Calculated properties

compound	symmetry	case	functional	remark	result
DyMoO4Cl	C2/m, #12	(001) slab, top layer Cl, then Dy, 2 O, O and Mo	r2SCAN	4f levels left out	offset of occupied surface levels above the VB edge 0.62 eV; azimuthally averaged tensile surface stress 0.2 N/m
olivine-type Mg2GeSe4	-	interstitial Ge, in the growth that favours it most	r²SCAN with HSE06 band edges	further charges may be stable	energy of formation for net charge +4 with the electron chemical potential at the VBM -0.85 eV; energy of formation for net charge +3 with the electron chemical potential at the VBM -0.40 eV; energy of formation for net charge +2 with the electron chemical potential at the VBM -0.40 eV; energy of formation for net charge +1 with the electron chemical potential at the VBM 1.14 eV; energy of formation for net charge 0 with the electron chemical potential at the VBM 2.69 eV; energy of formation for net charge -1 with the electron chemical potential at the VBM 4.55 eV
GaN	-	complex formed by a Ga-site vacancy and S on the N site	r2SCAN	S_N–v_Ga can rearrange into a lower defect	binding energy E_b ((S(N)–V(Ga))[1+] formed from S(N)[1+] + V(Ga)[0], isolated defects minus complex) 1.84 eV; binding energy E_b ((S(N)–V(Ga))[0] formed from S(N)[1+] + V(Ga)[1-], isolated defects minus complex) 2.19 eV; binding energy E_b ((S(N)–V(Ga))[1-] formed from S(N)[1+] + V(Ga)[2-], isolated defects minus complex) 2.56 eV; binding energy E_b ((S(N)–V(Ga))[2-] formed from S(N)[1+] + V(Ga)[3-], isolated defects minus complex) 2.91 eV
CaIr2P2	P3221	C on P's site, in the growth that favours it most	r²SCAN with HSE06 band edges	-	energy of formation for net charge +1 with the electron chemical potential at the VBM 1.05 eV; energy of formation for net charge -1 with the electron chemical potential at the VBM 1.81 eV
Ba2In2O5	C2/c	(20-1) surface, ending in half a plane of In over O and, on the other side, ending in half a plane of In over BaO2	r2SCAN	-	mean specific surface energy 0.98 J m⁻²; mean surface stress (f_xx + f_yy)/2 (tension positive) 0.8 N/m
Heusler ScPd2In	Fm-3m	(100) surface, ending in 2 Pd over ScIn and, on the other side, ending in ScIn over 2 Pd	r2SCAN	-	mean specific surface energy 1.60 J m⁻²; mean surface stress (f_xx + f_yy)/2 (tension positive) 1.9 N/m
PuIBrF	R3m, #160	-	r²SCAN+rVV10	-	exfoliation energy 13.0 meV/Å²; exfoliation energy 49 meV per atom; electrostatic potential step across the monolayer 0.04 eV
TlCu4S3	P4/mmm, #123	(001) slab, top layer half a layer of Tl, then S	r2SCAN	-	azimuthally averaged tensile surface stress 0.2 N/m
Mg2Rh	I4/mmm, #139	(103) slab, top layer Mg, then Rh	r2SCAN	-	surface energy γ 1.20 J m⁻²
Ca6MoO8	I4/mmm, #139	(110) slab, top layer Ca2MoO4, then O, from the bulk band edges	HSE06	-	valence band maximum below the vacuum level 3.20 eV
Sc3In2Ga	P4/mmm, #123	(110) slab, top layer Sc3In2Ga, then Sc3In2Ga	r2SCAN	-	Sc surface-atom displacement along the outward normal, referenced to the slab center 0.06 Å; In surface-atom displacement along the outward normal, referenced to the slab center 0.04 Å; Ga surface-atom displacement along the outward normal, referenced to the slab center -0.11 Å
(InxGa1−x)2O3 (x = 0.625)	R-3c, #167	random mixed crystal	r2SCAN	-	mean nearest-neighbor In–O bond distance 2.18 Å; mean nearest-neighbor Ga–O bond distance 2.05 Å